Computed values

According to r²SCAN, an isolated 1.23 nm thick (111) slab of cobalt silicide (CoSi₂) (space group Fm3̄m, cubic) (12 atomic planes, both surfaces ending in Si 0.77 Å above the adjacent Co plane as cut, ordered H overlayer adsorbed on the upper surface at 8.2 atoms nm⁻², current in the [101̄] direction at 300 K, from atomic-sphere projections) has a relative contribution of atomic layer 6 from the top (silicon) to the ballistic conductance of 2.5 %, a relative contribution of atomic layer 7 from the top (silicon) to the ballistic conductance of 2.6 %, a relative contribution of atomic layer 8 from the top (cobalt) to the ballistic conductance of 21.1 %, a relative contribution of atomic layer 9 from the top (silicon) to the ballistic conductance of 2.8 %, a relative contribution of atomic layer 10 from the top (silicon) to the ballistic conductance of 3.7 % and a relative contribution of atomic layer 11 from the top (cobalt) to the ballistic conductance of 26.9 %. At the r²SCAN level, a freestanding 0.73-nm-diameter nanowire oriented along the [0001] direction of Os (space group P6₃/mmc, hexagonal) (13-atom repeat unit, axial transport at 300 K, atomic-sphere projection) (remark: magnetic here, unlike the bulk, perhaps spuriously; functionals differ widely on its moments; a lower magnetic state may have been missed) shows a proportion of the total ballistic conductance G_bal on atoms with reduced coordination of 94.0 %. At the r²SCAN level, a free-standing 0.43 nm thick (111) film of RuAl (space group Pm-3m) (5 atomic layers, both faces Al-terminated, 300 K, current along [10-1], by projection on atomic spheres) (remark: magnetic here, unlike the bulk, perhaps spuriously; functionals differ widely on its moments) shows a relative contribution of atomic layer 1 from the top (aluminum) to the ballistic conductance of 4.7 %, a relative contribution of atomic layer 2 from the top (ruthenium) to the ballistic conductance of 43.8 % and a relative contribution of atomic layer 3 from the top (aluminum) to the ballistic conductance of 3.0 %. At the r²SCAN level, an isolated 0.67 nm thick (110) slab of Mo (space group Im3̄m, cubic) (3 atomic planes, ordered array of 7.1 Cl adatoms per nm² on the upper surface, at 300 K, current flow in the [11̄1̄] direction, resolved by projecting onto atom-centered spheres) (remark: the adsorbed atoms are so close that they probably repel and overlap) shows a ballistic conductance fraction on the Cl adatoms of 2.2 %, a layer-resolved ballistic conductance fraction (layer 1 from the top) of 35.9 %, a layer-resolved ballistic conductance fraction (layer 2 from the top) of 20.7 % and a layer-resolved ballistic conductance fraction (layer 3 from the top) of 41.3 %. At the r²SCAN level, an isolated 1.17 nm thick (010) slab of nickel silicide (NiSi) (space group Pnma, orthorhombic) (7 atomic planes, ordered array of 3.5 F adatoms per nm² on the upper surface, at 300 K, current flow in the [100] direction, resolved by projecting onto atom-centered spheres) shows a fraction of the ballistic conductance carried by layer 6 from the top (Ni/Si) of 13.9 % and a fraction of the ballistic conductance carried by layer 7 from the top (Ni/Si) of 18.7 %. According to r²SCAN, an isolated 1.17 nm thick (001) slab of molybdenum silicide (MoSi₂) (space group I4/mmm, tetragonal) (9 atomic planes, both surfaces ending in Si 1.29 Å above the adjacent Mo plane as cut, ordered O overlayer adsorbed on the upper surface at 9.7 atoms nm⁻², current in the [010] direction at 300 K, from atomic-sphere projections) (remark: partly reconstructed from the ideal cut) has a relative contribution of atomic layer 6 from the top (silicon) to the ballistic conductance of 1.0 %, a relative contribution of atomic layer 7 from the top (silicon) to the ballistic conductance of 0.7 %, a relative contribution of atomic layer 8 from the top (molybdenum) to the ballistic conductance of 28.2 % and a relative contribution of atomic layer 9 from the top (silicon) to the ballistic conductance of 9.2 %. According to r²SCAN, a free-standing 1.27 nm thick (111) film of CoSi (space group P213) (20 atomic layers, unlike faces with the top one Co-terminated and cut 0.71 Å above the next Si layer, 300 K, current along [10-1], by projection on atomic spheres) (remark: magnetic here, unlike the bulk, perhaps spuriously; functionals differ widely on its moments) has a relative contribution of atomic layer 13 from the top (cobalt) to the ballistic conductance of 4.0 %, a relative contribution of atomic layer 14 from the top (silicon) to the ballistic conductance of 1.0 %, a relative contribution of atomic layer 15 from the top (cobalt) to the ballistic conductance of 13.9 %, a relative contribution of atomic layer 16 from the top (silicon) to the ballistic conductance of 0.8 %, a relative contribution of atomic layer 17 from the top (cobalt) to the ballistic conductance of 3.6 % and a relative contribution of atomic layer 18 from the top (silicon) to the ballistic conductance of 2.1 %. According to r²SCAN, a free-standing 0.65 nm diameter [0001] nanowire of NbSi2 (space group P6222) (15 atoms per repeat, as Nb5Si10, 300 K, current along the wire, by projection on atomic spheres) (remark: partly reconstructed from the ideal cut) has a proportion of the total ballistic conductance G_bal on atoms with reduced coordination of 92.0 %.